According to r2SCAN, an extra Al atom in amorphous ZrSiO4 (charge +1, mean over cells) (remark: not checked against measurements; a learned potential made the glass; charge or spin leaves the guest in some cells; an electronic state is unsure) has a barrier to migrate 10 Å from its lowest site of 3.48 eV.

According to r²SCAN+rVV10 on r²SCAN geometries, one Mo interstitial in porous carbon-doped oxide (SiCOH) with a methyl-to-Si ratio of 2/3 (charge: +1, configurational average over supercells) (remark: not checked against measurements; the glass is a bond-switching model; an electronic state is unsure; a saddle is unconfirmed; a lower path may be missing) has a barrier to migrate 10 Å from its lowest site of 2.46 eV.

According to r2SCAN, an additional Cd atom in organosilicate glass (SiCOH) with a 25% fraction of CH2 bridging groups (charge: 0, configurational average over supercells) (remark: not checked against measurements; the glass is a bond-switching model; a saddle is unconfirmed) has a barrier to migrate 10 Å from its lowest site of 1.03 eV.

According to r²SCAN+rVV10 on r²SCAN geometries, a single interstitial La atom in a-Si3N4 (charge: +1, configurational average over supercells) (remark: not checked against measurements; a learned potential made the glass; the guest binds to a flaw of the glass in some cells; a lower path may be missing; an electronic state is unsure) has a barrier to migrate 10 Å from its lowest site of 7.00 eV.

According to r2SCAN, an extra La atom in amorphous SiOₓ with x = 1.5 (charge +1, mean over cells) (remark: not checked against measurements; the glass is a bond-switching model; may be too low, as a lower state was found) has a barrier to migrate 10 Å from its lowest site of 1.96 eV.

At the HSE06 on r²SCAN geometries level, a single interstitial Sc atom in a-Al2O3 (charge: +3, configurational average over supercells) (remark: not checked against measurements; a learned potential made the glass; a lower path may be missing) shows a barrier to migrate 10 Å from its lowest site of 3.99 eV.

At the r2SCAN level, one excess Li atom in methyl-terminated silicate glass (SiCOH) having 2 methyl groups per 3 Si atoms (charge: +1, configurational average over supercells) (remark: not checked against measurements; the glass is a bond-switching model) shows a barrier to migrate 10 Å from its lowest site of 0.82 eV.

At the DD-PBE0 on r²SCAN geometries level, a single Mg interstitial in bond-switching amorphous SiO2 of ordinary density (charge: +2, configurational average over supercells) (remark: not checked against measurements; the glass is a bond-switching model) shows a barrier to migrate 10 Å from its lowest site of 1.18 eV.

At the HSE06 on r²SCAN geometries level, an extra Mo atom in amorphous InGaZnO4 (charge +5, mean over cells) (remark: not checked against measurements; a learned potential made the glass; charge or spin leaves the guest in some cells; an electronic state is unsure; a saddle is unconfirmed; a lower path may be missing) shows a barrier to migrate 10 Å from its lowest site of 6.88 eV.

According to r2SCAN, a single interstitial Cu atom in a-GeSe (charge: +1, configurational average over supercells) (remark: not checked against measurements; a learned potential made the glass) has a barrier to migrate 10 Å from its lowest site of 0.76 eV.

At the r²SCAN+rVV10 on r²SCAN geometries level, one Ru interstitial in organosilicate glass (SiCOH) with one CH3 per Si (charge: 0, configurational average over supercells) (remark: not checked against measurements; the glass is a bond-switching model; a saddle is unconfirmed; a lower path may be missing; an electronic state is unsure) shows a barrier to migrate 10 Å from its lowest site of 3.31 eV.

At the HSE06 on r²SCAN geometries level, an extra Mo atom in borosilicate glass with four B to 15 Si (charge 0, mean over cells) (remark: not checked against measurements; the glass is a bond-switching model) shows a barrier to migrate 10 Å from its lowest site of 1.84 eV.

At the DD-PBE0 on r²SCAN geometries level, a single interstitial Ru atom in a-AlN (charge: 0, configurational average over supercells) (remark: not checked against measurements; a learned potential made the glass; charge or spin leaves the guest in some cells) shows a barrier to migrate 10 Å from its lowest site of 3.31 eV.

According to r²SCAN+rVV10 on r²SCAN geometries, a single interstitial La atom in a-Ga2O3 (charge: +3, configurational average over supercells) (remark: not checked against measurements; a learned potential made the glass) has a barrier to migrate 10 Å from its lowest site of 4.57 eV.

According to r2SCAN, an extra K atom in amorphous Zr2Al2O7 (charge +1, mean over cells) (remark: not checked against measurements; a learned potential made the glass; a lower path may be missing) has a barrier to migrate 10 Å from its lowest site of 3.76 eV.

According to DD-PBE0 on r²SCAN geometries, one In interstitial in porous carbon-doped oxide (SiCOH) with a methyl-to-Si ratio of 2/3 (charge: +1, configurational average over supercells) (remark: not checked against measurements; the glass is a bond-switching model) has a barrier to migrate 10 Å from its lowest site of 0.37 eV.